Calculated properties

## LiBa2CuSb2 (P-6m2)
DFT (PBEsol) results
volume: 29 Å³ per atom

## Zr3NiO (Cmcm, no. 63), +2% equibiaxial strain in (001)
DFT (PBEsol) results
volume: 16 Å³ per atom